Simulation summary

We ran PBEsol, with HSE06's band energies on B2O3-II (carriers: electrons) and found that its n-type Seebeck coefficient magnitude predicted by that model for 10¹⁸ carriers/cm³ is 400 μV K⁻¹ and its m*_DOS (electrons, HSE06 bands) is 0.65 m_e.